Calculated properties

## half-Heusler ScNiSb in F-43m
perturbation theory (r2SCAN) results
ε_inf specified in the AMSET settings: 16.6

## tetragonal cadmium beryllium selenide (CdBeSe2) in No. 122, temperature: 300, bands: hse06, carriers: holes, doping: 19
perturbation theory (r2SCAN) results
ε_inf specified in the AMSET settings: 6.1

## rhombohedral CdAlAsSe in No. 160, temperature: 300, bands: hse06, carriers: electrons, doping: 19
perturbation theory (r2SCAN) results
ε_inf specified in the AMSET settings: 7.4

## monoclinic SrTiGeO5 in No. 14
perturbation theory (r2SCAN) results
ε_inf specified in the AMSET settings: 4.2

## tetragonal zinc beryllium oxide (ZnBeO2) in No. 122
perturbation theory (r2SCAN) results
ε_inf specified in the AMSET settings: 3.6

## monoclinic calcium aluminum phosphide (Ca3Al2P4) in No. 15
perturbation theory (r2SCAN) results
ε_inf specified in the AMSET settings: 7.7

## trigonal Al2CS in No. 164, temperature: 900, bands: hse06, carriers: holes, doping: 19
perturbation theory (r2SCAN) results
ε_inf specified in the AMSET settings: 5.3

## wurtzite gallium nitride
perturbation theory (r2SCAN) results
ε_inf specified in the AMSET settings: 5.4

## MgCdSe2 in Pna21, temperature: 600, bands: hse06, carriers: electrons, doping: 19
perturbation theory (r2SCAN) results
ε_inf specified in the AMSET settings: 5.1

## ScVNi2Sn2 in R3m
perturbation theory (r2SCAN) results
ε_inf specified in the AMSET settings: 24.5

## CdGa4As4S in R3m
perturbation theory (r2SCAN) results
ε_inf specified in the AMSET settings: 10.2

## trigonal MgHgSeS in No. 156, temperature: 900, bands: hse06, carriers: electrons, doping: 19
perturbation theory (r2SCAN) results
ε_inf specified in the AMSET settings: 6.2

## cubic Ca3SbN in No. 221, temperature: 600, bands: hse06, carriers: holes, doping: 19
perturbation theory (r2SCAN) results
ε_inf specified in the AMSET settings: 8.6

## CuAu-ordered InAlAs2 in P-4m2
perturbation theory (r2SCAN) results
ε_inf specified in the AMSET settings: 9.8

## orthorhombic Mg7SiN6 in No. 72
perturbation theory (r2SCAN) results
ε_inf specified in the AMSET settings: 4.8

## monoclinic U2V2O11 (uranyl divanadate) in No. 14
perturbation theory (r2SCAN) results
ε_inf specified in the AMSET settings: 3.8

## triclinic lead bismuth vanadium oxide (PbBiVO5) in No. 2
perturbation theory (r2SCAN) results
ε_inf specified in the AMSET settings: 5.1

## rhombohedral lanthanum gallium selenide (LaGaSe2) in No. 166, temperature: 300, bands: hse06, carriers: electrons, doping: 19
perturbation theory (r2SCAN) results
ε_inf specified in the AMSET settings: 8.2

## RbZn(SO4)Cl in P21/c
perturbation theory (r2SCAN) results
ε_inf specified in the AMSET settings: 2.4

## orthorhombic Zn2GaO2N in No. 36, temperature: 600, bands: hse06, carriers: electrons, doping: 19
perturbation theory (r2SCAN) results
ε_inf specified in the AMSET settings: 4.7

## Na2ZnSe2 in Ibam
perturbation theory (r2SCAN) results
ε_inf specified in the AMSET settings: 4.6

## tetragonal magnesium mercury cadmium telluride (MgHgCd2Te4) in No. 121
perturbation theory (r2SCAN) results
ε_inf specified in the AMSET settings: 7.5

## BaSrZnP2 in Cmc21
perturbation theory (r2SCAN) results
ε_inf specified in the AMSET settings: 8.7

## trigonal magnesium zinc sulfide (MgZn4S5) in No. 156
perturbation theory (r2SCAN) results
ε_inf specified in the AMSET settings: 5.0

## trigonal InGeSe3 in No. 162
perturbation theory (r2SCAN) results
ε_inf specified in the AMSET settings: 8.2

## rhombohedral Zn4TeSe3 in No. 160
perturbation theory (r2SCAN) results
ε_inf specified in the AMSET settings: 6.8

## MgHg2S3 in Imm2
perturbation theory (r2SCAN) results
ε_inf specified in the AMSET settings: 6.5

## chalcopyrite cadmium silicon arsenide
perturbation theory (r2SCAN) results
ε_inf specified in the AMSET settings: 11.4

## chalcopyrite lithium gallium telluride in No. 122
perturbation theory (r2SCAN) results
ε_inf specified in the AMSET settings: 6.7

## hexagonal ZnSe (zinc selenide) in No. 180
perturbation theory (r2SCAN) results
ε_inf specified in the AMSET settings: 8.3

## wolframite-type magnesium tungstate
perturbation theory (r2SCAN) results
ε_inf specified in the AMSET settings: 4.1

## tetragonal copper gallium telluride (CuGa5Te8) in No. 111, temperature: 600, bands: hse06, carriers: holes, doping: 19
perturbation theory (r2SCAN) results
ε_inf specified in the AMSET settings: 10.7